crystal & space group & theory & result \\
\hline
BeAu$_{2}$SnS$_{4}$ & I$\bar{4}$ & r2SCAN & enthalpy of formation -0.38 eV per atom \\
Al$_{2}$GeTe & I$\bar{4}$2d & optPBE-vdW & elastic tensor component C$_{13}$ 34.72 GPa; elastic tensor component C$_{33}$ 76.73 GPa; elastic tensor component C$_{44}$ 36.32 GPa; Poisson's ratio (Voigt–Reuss–Hill average) 0.253; polycrystalline longitudinal elastic wave velocity v$_{l}$ 4.767 km s⁻¹; transverse sound velocity v$_{t}$ of the polycrystalline aggregate 2.743 km s⁻¹ \\